one Ta atom on free-standing monolayer 1T-PtS2 with one S vacancy in the upper face, at the transition state for passing through by r2SCAN+rVV10 -> energy required to deform the sheet 1.45 eV
a-Si₃N₄ with 4.3 NH₂/nm² and 4.3 NH/nm², H2 adsorbed on a full inhibitor layer of hexafluoroacetylacetone (enol) (bound by Hhfac + NH2* → C5HO2F6* + NH3; 1.7 per nm²), 1.16 nm² of surface per supercell by transition-state theory on HSE06-D3(BJ)//r2SCAN+rVV10 (remark: r2SCAN+rVV10 missed its lab check on layers' densities and losses; one patch of a glass that a learned potential made; the slab has a lower form) -> lg(k_des/s⁻¹), molecular desorption, T = 150 °C 12.3, lg(k_des/s⁻¹), molecular desorption, T = 250 °C 12.3, lg(k_des/s⁻¹), molecular desorption, T = 350 °C 12.2, lg(k_des/s⁻¹), molecular desorption, T = 450 °C 12.2
amorphous Ta2O5 with 4.7 OH per nm², HfCl4 adsorbed on a full inhibitor layer of aniline (bound by aniline + OH* → C6H6N* + H2O; 3.9 per nm²), less one molecule per cell,, 1.27 nm² cell, gas at 10 Pa by transition-state theory on optB88-vdW//r2SCAN+rVV10 (remark: not checked against measurements; one patch of a glass that a learned potential made; the slab has a lower form; with estimated vibrations) -> base-10 logarithm of the equilibrium fractional coverage of the intact adsorbate at 250 °C, without reactions -2.7
reaction Mo(CH2CCH2)Cp(CO)2* → MoCp(CO)2* + CH2CCH2* on Mo(321) by harmonic transition-state theory on RPBE//rev-vdW-DF2 (remark: the barrier may be too low, as DFT didn't follow the whole path) -> log10(k_f/s⁻¹) at 200 °C 3.6, log10(k_f/s⁻¹) at 300 °C 5.4, log10(k_f/s⁻¹) at 400 °C 6.7, common logarithm of the rate constant of the back reaction in s⁻¹ per site, at 300 °C and unit coverages -3.2
clean Mo(110) vs. amorphous InGaZnO₄ with 6.9 OH/nm², initial uptake of MoO2Cl2 with no inhibitor, precursor supplied at 10 Pa by transition-state theory on optB88-vdW//r2SCAN+rVV10 (no better than guessing on published processes) (remark: r2SCAN+rVV10 missed its lab check on sticking probabilities; first steps on ideal surfaces, not a film's selectivity; one patch of a glass that a learned potential made; the slab has a lower form; this approach missed its lab check on selectivity; uptake on InGaZnO4 may be too high; uptake on Mo(110) may be too high) -> log10 uptake rate on Mo(110) minus log10 uptake rate on InGaZnO₄ at 250 °C 0.0
hydroxylated m-ZrO₂(1̄11) with 4.5 bridging OH/nm², reaction O-H* + HfCl4 → O-HfCl3* + HCl at a full inhibitor layer of aniline (bound by aniline + OH* → C6H6N* + H2O; 2.3 per nm²), 1.33 nm² periodic slab, gas held at 10 Pa by transition-state theory on HSE06-D3(BJ)//r2SCAN+rVV10 (remark: not checked against measurements; an unconfirmed saddle; with estimated vibrations) -> lg of the reactive collision probability at the surface at 250 °C 0.0
pristine rutile SnO₂(110), reaction Sn* + WCl6(g) → [1 W in Sn's place, with 2 Cl adsorbed]* + SnCl4(g) at a top Sn atom (originally bonded to 5 O), periodic surface cell, 1.29 nm² in area by r2SCAN+rVV10 (remark: not checked against measurements; sensitive to the slab's thickness) -> ΔE of the conversion reaction -3.14 eV
Si(OEt)4 adsorbed on bare W(110), coverage 0.88 per nm², reacted: split into SiC6H15O3 (on W) and C2H5O (on W), 1 Si-O bond opened by r2SCAN+rVV10 (remark: this method missed its lab check; other products may be lower) -> reactive chemisorption energy, gas-phase reference (negative = exothermic) -3.04 eV
clean (111) facet of Cu, pentanenitrile adsorbed, 0.88 nm² of surface per supercell by transition-state theory on optB88-vdW//r2SCAN+rVV10 (remark: not checked against measurements) -> molecular desorption activation energy from the local Arrhenius slope at 250 °C 0.71 eV, lg(k_des/s⁻¹), molecular desorption, T = 150 °C 8.6, lg(k_des/s⁻¹), molecular desorption, T = 250 °C 10.2, lg(k_des/s⁻¹), molecular desorption, T = 350 °C 11.3, lg(k_des/s⁻¹), molecular desorption, T = 450 °C 12.1
baddeleyite-type hafnium oxide, nickel interstitial by HSE06 (remark: a lower state may be missing; a further charge may be stable; this method missed its lab check) -> highest stable charge state 3 e, lowest stable charge state 0.00 e
amorphous SiO2 with 4.1 Si-CH3 per nm², band of the C-H stretch of CH3 bonded to Si (one mode per cell), computational cell 1.5 nm² in area by PBEsol (remark: not checked against measurements; one small patch, and a learned potential made the glass; rough, from few k-points) -> I_IR per cell (in-plane, x + y) 4.0 km/mol
gas-phase reaction HfCpF3 → HfCpF2 + F by ωB97M(2)//PBE0-D3(BJ) (remark: not checked against measurements) -> bond strength as the dissociation enthalpy at T = 298 K 646.7 kJ mol⁻¹
amorphous In₂O₃ (a-In₂O₃), O atom (bonded to 3 In; 2.98 Å from the defect) at an O vacancy holding two H (charge +2; as one H on metal and a hydroxyl; the missing O was bonded to 4 In; nearest metals In at 2.0 Å, In at 2.1 Å, In at 2.7 Å, In at 2.8 Å and In at 3.8 Å) by LAK on r2SCAN geometries (remark: such values missed their lab check; a learned potential made the glass) -> oxygen-17 quadrupolar coupling C_Q 4.63 MHz
otherwise H-covered Ge(110), band of the S-H stretch of SH bonded to Ge (one mode per cell) at the reacting site after the step H2S(g) → SH* + H* (at two bonded surface atoms (bare Ge and bare Ge)), 1.4 nm² cell by PBEsol (remark: not checked against measurements; the product may have lower forms) -> infrared band strength per cell for out-of-plane polarisation 1.2 km/mol
aqueous-phase ligand substitution [Ni(H₂O)₆]²⁺ + C₆H₄O₂²⁻ → [Ni(C₆H₄O₂)(H₂O)₄] + 2 H₂O, ligand, in any protonation state: catecholate by PBE0-D3(BJ)/SMD//B3LYP-D4 with no outer waters (remark: the same calculation in ωB97M-V/SMD missed its lab check; the method's mean absolute error on like measurements is 8.8 log units; a structure keeps a stray imaginary mode) -> decadic logarithm of the complexation constant at 25 °C 25.5
gaseous iPr-amd, name: the neutral radical of the N,N'-diisopropylacetamidinato ligand by ωB97X-D3(BJ) -> shortest distance between bonded carbon and hydrogen atoms 1.097 Å, maximum bond length d_max(C–H) 1.105 Å, shortest C–C bond length 1.517 Å, C-C bond length (max.) 1.528 Å, shortest distance between bonded carbon and nitrogen atoms 1.321 Å, maximum bond length d_max(C–N) 1.455 Å
O-site H (H_O) in an amorphous InGaZnO₄ model cooled at 3 K/ps, charge -1, with H bonded to Zn at 1.78 Å, In at 1.93 Å, Zn at 2.16 Å, and 2.55 Å from the nearest O by r2SCAN (remark: a learned potential made the glass; this method's wavenumbers just missed their lab check) -> frequency of the highest harmonic H mode 1328 cm^-1, Q_B(H) -0.48 e
inward diffusion of H at the Rh(111) surface, 1.8 H atoms/nm², from its most stable site on the surface to that up to 2.15 Å deep by r2SCAN+rVV10 on rescaled rev-vdW-DF2 geometries (remark: the slab may have a lower magnetic state) -> overall barrier height excluding zero-point energy 0.81 eV
the reaction Ni(Cp)* → Ni(cyclo[CCHCHCHCH])* + H* on Ni(111) by optB88-vdW//rev-vdW-DF2 (remark: this method puts whole depositions too far uphill) -> reaction energy at infinite separation of the adsorbed species 0.17 eV
dissociative attachment of a free electron to SiCl(OSiH₃) (gas phase, products Si(OSiH₃)⁻ and Cl) by B2GP-PLYP-D3(BJ)//ωB97X-D3(BJ) (remark: not checked against measurements) -> thermochemical reaction threshold ΔE(0 K) 3.91 eV
gaseous Co(NH2)2⁻, triplet, anion of: diamidocobalt by ωB97X-D3(BJ) -> distance between the central Co atom and a coordinating N atom 1.894 Å, angle N-Co-N 180 deg
aqueous oxidation of the Si-H bond of Si-H at a corner of a ten-atom cage cut from silicon and capped with H, as on a (111) face (a cluster model of silicon) by peracetic acid, single-step oxidation in 1 M etchant, 3 extra water molecules treated explicitly by ωB97M-V/SMD//B3LYP-D4 (remark: this method missed its lab check; probably too high, as this functional overestimates saddles with a long O-O bond) -> Gibbs energy of activation Δ‡G from separate reactants (T = 25 °C, making Si–O and H–O, breaking Si–H and O–O, transferring 4 H) 138.6 kJ mol⁻¹
the gas-phase dissociative ionization e⁻ + CH2(SiMe3)2 → (CH3)2SiCH2Si(CH3)3 + CH3⁺ + 2 e⁻, parent molecule: bis(trimethylsilyl)methane by B2GP-PLYP-D3(BJ)//ωB97X-D3(BJ) (remark: not checked against measurements) -> thermochemical reaction threshold ΔE(0 K) 13.60 eV
tetragonal I1 Pd1 Te1 [P4₂/mmc, No. 131], crystal structure from r2SCAN by HSE06 (remark: without dispersion, so weakly bound layers or chains may lie too far apart) -> ballistic conductance per unit area across the (001) plane 0.495 ×10¹⁵ S/m², ballistic conductance per unit area across the (100) plane 0.0406 ×10¹⁵ S/m², ballistic conductance per unit area across the (110) plane 0.0425 ×10¹⁵ S/m², ballistic conductance per unit area across the (101) plane 0.407 ×10¹⁵ S/m², ballistic conductance per unit area across the (111) plane 0.355 ×10¹⁵ S/m²
amorphous In-Ga-Zn oxide (In:Ga:Zn = 2:1:1), Ga atom (bonded to 4 O at 1.87 to 1.93 Å), defect-free, quenched sample 3 by LAK on r2SCAN geometries (remark: such values missed their lab check; a learned potential made the glass) -> ⁷¹Ga quadrupole coupling constant (C_Q) 26.6 MHz
gas-phase reaction InCl2(SH) → InCl2 + SH by ωB97M-V//PBE0-D3(BJ) (remark: not checked against measurements) -> bond strength as the dissociation enthalpy at T = 298 K 295.1 kJ mol⁻¹, ΔG_rxn at 298 K and 1 bar 251 kJ mol⁻¹, ΔG_rxn at 500 K and 1 bar 221 kJ mol⁻¹, ΔG_rxn at 700 K and 1 bar 191 kJ mol⁻¹
aqueous conversion of [Mg(H3SiO4)(H2O)5]⁺ (octahedral, singlet, ligand bound by 1 O, protonated at O ×3) to [Mg(H3SiO4)(H2O)4]⁺ (octahedral, singlet, ligand bound by 1 O and 1 OH, protonated at O ×2 and coordinated O), balanced by liquid water; ligand, in any protonation state: silicate by ωB97M-V/SMD//B3LYP-D4 with no outer waters (remark: not checked against measurements) -> standard ΔG at 25 °C 14.3 kJ mol⁻¹
bulk LaF3 [P-3c1], etch reaction LaF3(s) + 3 HBr(g) → LaBr3(g) + 3 HF(g) by rev-vdW-DF2//r2SCAN+rVV10 (remark: only r2SCAN+rVV10 has a lab check's verdict) -> net reaction energy per atom removed 4.16 eV
Al solute at the (101̄2)[12̄10] symmetrical tilt grain boundary in hcp Ru, Ru substitutional site, 2.9 Å off the boundary plane, 1 solute/0.69 nm² by r2SCAN (remark: this method missed its lab check) -> segregation energy ΔE_seg from a bulk Ru substitutional site (negative if bound) -0.21 eV
fcc cobalt, substitutional manganese by PBEsol (remark: the same calculation in RPBE missed its lab check) -> relaxation volume 1.9 Å^3, formation energy sensitivity to equibiaxial tensile strain in the (111) plane, ∂E_form/∂ε -40 meV/%, ∂E_form/∂ε for [100] uniaxial loading with free lateral relaxation, tensile strain positive -7 meV/%
interstitial O in amorphous In-Zn oxide (In:Zn = 5:1), at a site where it rests at charge 0 as a peroxide ion, with O bonded to In at 2.11 Å, In at 2.27 Å, and O bonded to Zn at 2.15 Å, In at 2.23 Å, In at 2.23 Å, Fermi level at the conduction band minimum, against ½O2 by DD-PBE0 (remark: a learned potential made the glass; not checked against measurements, and a related check on crystals missed; one site in one model) -> formation energy in charge state 0 0.45 eV, formation energy in charge state -2 -0.71 eV
gas-phase dissociation ScCl2(NEtMe)⁻ → ScCl(NEtMe)⁻ (rearranged) + Cl by ωB97M-V//ωB97X-D3(BJ) (remark: not checked against measurements) -> ΔE of dissociation at 0 K 5.61 eV